DFT results

compound	space group	case	theory	remark	result
Hf2Ag	I4/mmm	(001) facet, terminated by Hf over Hf	DFT (r2SCAN)	-	WF 3.93 eV
LiNbAs2O7	P1	H_i, growth conditions most conducive to defect formation	r2SCAN with HSE06 band edges	-	charge-state +1 formation energy (EF at the VB maximum) -1.84 eV; charge-state -1 formation energy (EF at the VB maximum) 3.78 eV
indium tribromide (InBr3)	R-3	V_In	r2SCAN+rVV10 with HSE06 band edges	-	number of unpaired electrons (q = +3) 0.00; number of unpaired electrons (q = +1) 0.00; number of unpaired electrons (q = 0) 1; number of unpaired electrons (q = -2) 1; number of unpaired electrons (q = -3) 0.00
Ho2Pd2In	P4/mbm	(110) facet, terminated by a half layer of Ho over Pd	DFT (r2SCAN)	-	WF 3.55 eV
NbRu	P4/mmm	(100) facet, terminated by Ru over Nb	DFT (r2SCAN)	-	WF 4.00 eV
CuGa(Te0.25S0.75)2	I-42d	random substitutional alloy	hybrid DFT (HSE06)	-	calculated Eg 1.56 eV
zinc monosulfide (ZnS)	P3m1	S_Zn, Wyckoff 1b, x = 1/3, y = 2/3, z = 0.13, at the chemical potential limit most favourable to the defect	r2SCAN with HSE06 band edges	-	defect formation energy E^f for a mid-gap Fermi level 2.38 eV
Sc3ZrN4	Cmmm	(201) facet, terminated by Sc3ZrN4 over Sc3ZrN4	DFT (r2SCAN)	-	WF 2.26 eV
phenakite-type dilithium tetrafluoroberyllate	-	(21-31) facet, terminated by Li over Li and 3 F, from the bulk band edges	hybrid DFT (HSE06)	-	electron affinity χ 0.27 eV
LaMgPt	P-62m	(11-20) facet, terminated by Mg over 2 La	DFT (r2SCAN)	-	WF 2.77 eV
MnTaV2O8	Cmmm	-	DFT (r2SCAN)	-	cohesive energy per atom with spin-orbit coupling (SOC) 6.20 eV atom⁻¹
RhSnS	P2_1/c	(100) facet, terminated by S over Rh, from the bulk band edges	hybrid DFT (HSE06)	-	ionization potential (IP) 5.42 eV
half-Heusler zirconium nickel stannide	-	Sb_Sn, growth conditions most conducive to defect formation	r2SCAN with HSE06 band edges	further charges may be stable; Its formation energy is below zero at every Fermi level, so either the crystal takes up this defect in bulk, or a competing phase that would limit it isn't listed	charge-state +1 formation energy (EF at the VB maximum) -1.03 eV; charge-state 0 formation energy (EF at the VB maximum) -0.47 eV
AgGaTeSe	Cc	(010) facet, terminated by AgTe over GaSe, from the bulk band edges	hybrid DFT (HSE06)	-	ionization potential (IP) 5.62 eV
C6H8Ag2N4O6S	P-1	(11-1) surface, ending in H (out of AgCHO) over HO (out of HO2), half a plane of H, CNO, half a plane of H, O (out of HO2), AgH, CH2N2SO, C, AgCO (out of AgCHO) and H	r2SCAN+rVV10	-	tensile surface stress τ averaged over in-plane directions 0.2 N/m
Mg4Sb2O9	P-3c1	self-trapped hole	DFT (r2SCAN)	-	EST 0.73 eV; energy level above the valence band maximum 1.95 eV; structural distortion energy ΔE_dist 1.22 eV; hopping energy barrier E_hop 0.26 eV